Calculated properties

Au at the Σ17(410)[001] STGB in fcc Cu, 0.79 nm² per solute atom by RPBE (remark: only its sign in r2SCAN was checked against measurements) -> change in Griffith work of interfacial separation per solute atom (Rice-Wang, negative if embrittling), solute kept at the site where cleavage finds it 0.09 eV
tetragonal SrTiO3 in I4/mcm, #140, Ti monovacancy (VTi), μ_tot(q = -1) = 1 μB, μ_tot(q = -2) = 0 μB, q = -2 in a metastable atomic configuration by HSE (remark: one charge is never the lowest (negative U); depends on the cell's size; may include a distortion of the host itself; from an extrapolated curve; such barriers missed their lab check, and real ones can be far lower) -> hole capture barrier E_b (classical, CCD, initial charge state q = -2) 0.03 eV
the aqueous cleavage of the Ge-O bond of Ge(OGeH3)2(OH)-OGeH3 (a cluster model of GeO2) by acid hydrolysis with H3O⁺, 3 further explicit waters, etchant at 1 mol/L, associative path by ωB97M-V/SMD//B3LYP-D4 (remark: this method missed its lab check; probably too high, as the hydronium must stay beside the bond) -> ΔG(TS3, Ge–O cleavage) vs. separated reactants at 25 °C 45.0 kJ/mol, Gibbs free energy change from the separated reactants to the product complex at 25 °C 26.0 kJ/mol
Nb in Im-3m, in tension along [111], other stresses relaxed by GGA-PBEsol (remark: past the first instability in r2SCAN) -> true stress at 30% elongation 27.8 GPa, true stress at 32.5% elongation 28.7 GPa, true stress at 35% elongation 29.0 GPa, true stress at 37.5% elongation 28.1 GPa
α-Al2O3 in R-3c, Ga on Al's site next to a vacancy of O, net spin 1 μB at charge +1 and 0 μB at charge 0 by r²SCAN + one-dimensional multiphonon theory with HSE06 coupling (remark: one charge is never the lowest (negative U); such values missed their lab check badly, and real capture can be far faster) -> direct multiphonon hole capture cross-section at 300 K, charge state 0 3.6e-17 cm²
amorphous InGaZnO_x (In/Ga/Zn molar ratio 10/1/1), O atom (neighbours In at 2.16 Å (which has 5 O), In at 2.18 Å (5 O), Zn at 2.22 Å (5 O), In at 2.29 Å (6 O); 2.15 Å from the defect) at an O vacancy (charge +2; the missing O was bonded to 2 In and 1 Zn; nearest metals Zn at 1.7 Å, In at 2.5 Å, In at 2.6 Å, In at 3.4 Å and In at 3.5 Å) by r²SCAN with half a core hole (remark: such values missed their lab check; a learned potential made the glass) -> chemical shift of the O K absorption edge onset vs. the same atom with the defect absent -0.05 eV, O K-edge absorption centroid shift relative to the same atom without the defect -0.09 eV
baddeleyite-type HfO2, complex formed by the H interstitial and an O interstitial (H_{i}–O_{i}), μ_tot(q = -2) = 1 μB, μ_tot(q = -3) = 0 μB, q = -2 in a metastable atomic configuration by DD-r²SCAN + one-dimensional multiphonon theory with HSE06 coupling (remark: one charge is never the lowest (negative U); the pair isn't bound at some charges; such values missed their lab check badly, and real capture can be far faster) -> direct NMP electron capture cross section, 300 K, charge state -2 2.2e-20 cm²
AlN, W on the Al site (WAl), charge +2, spin 1/2, about Cs symmetry, nucleus: Al with 4 N at 1.87 to 1.96 Å, 3.23 Å from the atom with the most spin by r²SCAN on HSE06 geometries -> ²⁷Al nuclear quadrupole coupling constant (NQCC) 6.02 MHz, net spin within the atom's Voronoi cell 0.013 electrons
(101) surface of α-cristobalite SiO2 with 4.9 Q³ silanols per nm², reaction O-TaCl2(OH)2* + H2O → O-TaCl(OH)3* + HCl (co-reactant's ligand exchange; following O-H* + TaCl5 → O-TaCl4* + HCl and then O-TaCl4* + H2O → O-TaCl3(OH)* + HCl and then O-TaCl3(OH)* + H2O → O-TaCl2(OH)2* + HCl; the grafted Ta is bonded to one O and one OH of the surface), cell area 1.63 nm² by HSE06-D3(BJ)//r²SCAN+rVV10 with a ωB97M-V cluster correction (remark: not checked against measurements) -> binding energy of the reactant to the surface (negative if bound) -0.81 eV, reaction energy from separated reactants to separated products 0.57 eV, relative energy of the adsorbed product state before desorption (separated reactants = 0) 0.08 eV, volatile by-product desorption energy 0.49 eV
GaN, Re on the Ga site (ReGa), 1 × 10^20 defects per cm^3, each with charge +2 and 2 unpaired electrons, no scattering by free carriers, mean over crystal directions by PBEsol (partly with r²SCAN force constants) + T-matrix and Boltzmann transport (remark: the same calculation in r2SCAN missed its lab check on dopants that give free carriers; the defect's scattering is probably a little low; leaves out scattering by the defect's spin or reorientation; from a small supercell, whose images affect the defect strongly) -> κ_L at 200 K 117 W m⁻¹ K⁻¹, κ_L at 400 K 67.0 W m⁻¹ K⁻¹, κ_L at 600 K 49.6 W m⁻¹ K⁻¹
Ti2CN in I41/amd, #141, Cl trapped at a vacancy of N, Cl surrounded by 6 Ti, 8 C and 4 N by r²SCAN -> QTAIM atomic charge q(Cl) -0.86 e, Bader atomic volume of chlorine 15.2 Å3
m-ZrO2, complex formed by Nb on the Zr site and the H interstitial (Nb_{Zr}–H_{i}), charge -1, spin 1/2, about C1 symmetry, nucleus: Nb with 1 H at 1.77 Å and 7 O at 2.08 to 2.34 Å, part of the defect and with the most spin by HSE (remark: transition-metal guests' couplings missed their lab check; the orbital term is left out, and may be large) -> dipolar ⁹³Nb hyperfine coupling T (A∥ = A_iso + 2T) -98.0 MHz
ordered Hf0.5Zr0.5O2 in Pc, #7, complex formed by Ga on the Hf site and Y on the Zr site (GaHf–YZr), ordered phase of the alloy, minimum-energy defect configuration at each q by DD-r²SCAN (remark: the pair may not be bound; its two charges lie on unlike sites or axes; not checked against measurements) -> transition level (0/−2) above E_v 1.65 eV, pressure coefficient of the (0/-2) charge transition level with respect to the valence band edge -6 meV/GPa, shift per unit pressure of the (0/-2) trap depth measured from the conduction band edge, E_C − E_T 19 meV/GPa
amorphous In-Ga-Zn oxide (In:Ga:Zn = 3:2:1), O atom (bonded to 2 In and 1 Ga at 1.80 to 2.18 Å), defect-free, quenched sample 8 by r²SCAN (remark: such values missed their lab check; a learned potential made the glass) -> ¹⁷O quadrupole coupling C_Q (eQV_zz/h) 5.28 MHz, electric-field-gradient (EFG) asymmetry η 0.54
SiHCl2 on Si-terminated MnP-type RhSi(011) (cell axes b < a < c) pre-covered with 20.2 Rh/nm², supercell area of 1.58 nm² by rev-vdW-DF2 -> net Bader charge of the adsorbate 0.26 e, work function change upon adsorption, ΔΦ -0.01 eV, upper end of the adsorbate's harmonic vibrational spectrum 1553 cm-1
Si–O cleavage reaction Si(OSiH3)(CH3)2–OSiH3 + HF + H3PO4 in water (cluster model of low-k OSG), with 3 extra water molecules treated explicitly, 1 mol L⁻¹ preassembled etchant, via an associative pathway by r²SCAN-D4/SMD//B3LYP-D4 (remark: this method missed its lab check; in ωB97M-V/SMD it lies below a neighboring minimum, so is no barrier from that side) -> Gibbs energy of the Si–O cleavage/H-transfer transition state TS2 at 25 °C relative to the reactants at infinite separation 72.4 kJ/mol